amorphous InZnO_x (In/Zn = 1/2), Zn atom (bonded to 4 O; 2.64 Å from the defect) at an O vacancy (charge +2; the missing O was bonded to 2 In and 1 Zn; nearest metals In at 2.1 Å, Zn at 2.2 Å, In at 2.3 Å, Zn at 2.6 Å and Zn at 3.2 Å) | LAK on r²SCAN geometries (remark: such values missed their lab check; a learned potential made the glass) | ⁶⁷Zn quadrupolar coupling constant C_Q 28.5 MHz